Relaxed structures from a DFT study of interstitial O at the metastable form of the coincidence interface of C54 TiSi2(001) with N-terminated TiN(111)

They can include metastable forms and reference structures, such as a clean host or a free molecule. Learned potentials proposed many of the starting structures, and made any amorphous part.

A slab (N76Si80Ti97, net moment 0.9 μB), relaxed in r2SCAN with the first 59 atoms held:
253
Lattice="11.873 4.1324 0 2.3153 12.3972 0 0 0 33.23" pbc="T T F"
Ti 6.681 12.847 12.448
Ti 1.513 0.639 12.522
Ti 5.979 2.877 12.541
Ti 7.616 5.262 12.514
Ti 4.733 5.464 12.549
Ti 12.098 7.407 12.549
Ti 9.21 7.651 12.517
Ti 6.356 7.856 12.505
Ti 3.435 8.077 12.505
Ti 7.928 10.238 12.548
Ti 5.11 10.427 12.481
Ti 3.102 3.053 12.57
Ti 10.534 5.026 12.566
Ti 1.791 5.681 12.616
Ti 10.799 10.035 12.579
Ti 2.23 10.663 12.608
Ti 12.423 12.433 12.615
Ti 9.538 12.677 12.582
Ti 11.206 15.053 12.567
N 4.486 2.087 13.59
N 1.609 2.26 13.645
N 10.602 6.675 13.614
N 7.726 6.929 13.596
N 1.984 7.333 13.628
N 6.113 4.529 13.705
N 6.452 9.472 13.668
N 5.291 12.108 13.702
N 9.004 4.4 13.827
N 9.258 9.31 13.815
N 3.703 9.65 13.781
N 10.833 11.763 13.75
N 7.948 11.984 13.769
N 2.391 12.278 13.806
N 9.711 14.342 13.759
N 12.093 9.033 13.856
N 12.606 14.183 13.867
N 3.217 4.712 14.22
N 4.814 7.095 14.188
Si 4.128 8.533 15.147
Ti 4.155 11.219 15.131
Si 6.618 12.36 15.052
Ti 9.077 11.016 15.167
Si 8.97 5.514 15.3
Ti 6.744 7.011 15.324
Ti 11.276 15.274 15.314
Si 1.839 1.852 15.378
Ti 4.311 2.91 15.352
Si 6.627 4.293 15.409
Si 4.253 5.746 15.351
Ti 11.431 7.12 15.373
Si 9.136 8.355 15.383
Si 6.536 9.832 15.397
Si 11.361 12.067 15.446
Si 13.204 13.62 15.448
Si 9.004 14.188 15.393
Si 11.645 4.557 15.455
Ti 1.834 7.019 15.526
Si 11.561 9.672 15.485
Si 1.997 4.238 15.583
N 4.492 2.131 6.512
N 1.606 2.35 6.52
N 8.991 4.295 6.523
N 6.107 4.516 6.523
N 3.222 4.738 6.53
N 10.604 6.695 6.522
N 7.722 6.906 6.512
N 4.834 7.121 6.518
N 1.954 7.342 6.543
N 12.217 9.093 6.538
N 9.342 9.304 6.518
N 6.455 9.517 6.503
N 3.566 9.732 6.517
N 10.96 11.694 6.539
N 8.079 11.915 6.509
N 5.188 12.133 6.5
N 2.306 12.348 6.519
N 12.568 14.083 6.536
N 9.697 14.304 6.526
Ti 2.987 1.402 7.331
Ti 11.981 5.747 7.349
Ti 9.1 5.964 7.343
Ti 6.218 6.186 7.342
Ti 7.836 8.576 7.332
Ti 4.951 8.792 7.333
Ti 9.45 10.969 7.347
Ti 6.569 11.188 7.318
Ti 3.688 11.401 7.332
Ti 8.185 13.583 7.337
Ti 7.483 3.575 7.351
Ti 4.6 3.794 7.351
Ti 1.721 4.011 7.361
Ti 3.334 6.402 7.363
Ti 10.717 8.356 7.354
Ti 2.071 9.008 7.37
Ti 12.329 10.752 7.383
Ti 11.067 13.358 7.368
Ti 12.682 15.75 7.355
N 1.493 0.676 8.874
N 5.998 2.849 8.876
N 3.105 3.077 8.881
N 10.494 5.024 8.886
N 7.62 5.236 8.879
N 4.72 5.457 8.894
N 1.838 5.677 8.906
N 12.101 7.426 8.886
N 9.222 7.636 8.881
N 6.335 7.842 8.867
N 3.452 8.063 8.886
N 10.834 10.031 8.91
N 7.962 10.245 8.867
N 5.069 10.464 8.858
N 2.19 10.673 8.89
N 12.447 12.419 8.912
N 9.579 12.639 8.891
N 6.693 12.862 8.865
N 11.199 15.027 8.9
Ti 4.495 2.157 10.019
Ti 1.605 2.348 10.043
Ti 9 4.295 10.035
Ti 10.61 6.686 10.038
Ti 7.711 6.893 10.023
Ti 4.83 7.116 10.024
Ti 9.339 9.3 10.03
Ti 6.451 9.513 10.017
Ti 3.571 9.724 10.036
Ti 8.079 11.912 10.008
Ti 5.183 12.124 9.986
Ti 9.697 14.315 10.037
Ti 6.108 4.52 10.07
Ti 3.227 4.74 10.069
Ti 1.955 7.325 10.096
Ti 12.222 9.088 10.064
Ti 10.96 11.697 10.091
Ti 2.311 12.333 10.059
Ti 12.584 14.076 10.069
N 6.578 11.177 11.229
N 2.993 1.411 11.26
N 7.504 3.576 11.299
N 4.599 3.806 11.309
N 1.727 4.014 11.32
N 12.001 5.738 11.29
N 9.12 5.966 11.294
N 6.207 6.177 11.291
N 3.331 6.391 11.328
N 10.719 8.375 11.299
N 7.827 8.576 11.268
N 4.96 8.772 11.256
N 2.068 9.005 11.328
N 9.433 10.984 11.323
N 3.706 11.385 11.295
N 11.063 13.374 11.332
N 8.193 13.595 11.264
N 12.706 15.745 11.328
N 12.322 10.753 11.353
Ti 3.025 9.07 17.382
Ti 7.819 9.076 17.442
Si 7.786 11.81 17.419
Ti 5.479 13.247 17.383
Ti 10.168 13.199 17.423
Si 7.791 3.551 17.536
Ti 5.462 4.997 17.471
Ti 10.214 4.956 17.463
Si 5.425 7.724 17.492
Si 10.205 10.43 17.532
Si 5.461 10.577 17.491
Si 3.007 11.79 17.476
Si 12.578 14.68 17.522
Si 5.506 2.243 17.567
Si 0.783 2.262 17.625
Si 3.12 3.589 17.595
Si 3.153 6.337 17.556
Si 7.917 6.379 17.557
Si 10.186 7.661 17.584
Ti 12.632 9.088 17.648
Si 12.508 11.759 17.693
Si 3.133 2.184 19.645
Si 5.431 3.58 19.627
Si 10.166 3.586 19.649
Si 5.523 6.383 19.616
Si 3.022 7.74 19.615
Ti 5.455 9.107 19.629
Si 3.126 10.476 19.593
Si 7.853 10.498 19.603
Si 10.164 11.815 19.626
Si 5.397 11.851 19.623
Ti 7.811 13.209 19.638
Si 10.229 14.593 19.62
Ti 0.737 0.793 19.675
Si 0.702 3.546 19.736
Ti 7.838 4.949 19.675
Ti 3.099 4.981 19.699
Si 10.246 6.335 19.661
Si 7.811 7.703 19.655
Ti 10.217 9.082 19.692
Ti 12.561 13.255 19.677
Si 12.621 10.486 19.757
Ti 6.685 2.922 21.717
Ti 4.257 7.027 21.703
Ti 13.765 15.3 21.719
Si 4.287 1.522 21.784
Ti 1.939 2.881 21.824
Si 4.327 4.259 21.805
Si 9.069 4.258 21.813
Si 6.595 5.626 21.82
Si 11.385 5.643 21.797
Ti 9.028 7.014 21.812
Si 1.915 8.447 21.819
Si 6.67 8.405 21.805
Si 4.235 9.806 21.761
Si 8.97 9.769 21.78
Ti 6.629 11.148 21.783
Ti 11.364 11.154 21.827
Si 4.296 12.581 21.85
Si 9.052 12.55 21.766
Si 11.341 13.9 21.839
Si 1.886 5.622 21.869
Si 11.387 8.421 21.855
Si 11.486 4.293 23.827
Si 4.187 5.707 23.789
Si 4.384 8.375 23.753
Si 8.854 13.967 23.805
Si 6.72 4.191 23.928
Si 9.018 5.598 23.934
Si 8.852 8.478 23.882
Ti 9.044 11.133 23.947
Si 11.54 12.47 23.945
Si 6.642 12.563 23.881
Si 13.679 14.087 23.897
Si 1.814 1.522 24.047
Ti 4.224 2.912 24.02
Si 1.808 4.219 23.973
Ti 6.669 6.976 24.039
Ti 11.306 7.039 23.988
Ti 1.961 7.112 23.993
Si 11.634 9.708 23.963
Si 6.71 9.761 23.975
Ti 4.295 11.149 24.009
Ti 11.342 15.284 24.058
Si 5.225 4.881 25.743
Si 3.22 9.056 25.653
Si 10.141 9.284 25.716
Si 10.119 13.104 25.682
Si 2.861 5.335 25.764
Si 5.638 8.49 25.91
Ti 10.369 4.698 25.957
Si 9.39 7.067 25.95
Si 7.846 12.248 25.962
Ti 5.58 13.347 25.96
Ti 12.598 13.408 26.026
Ti 6.15 2.549 26.114
Ti 7.746 5.099 26.097
Si 5.845 10.843 26.148
Si 11.047 15.306 26.783
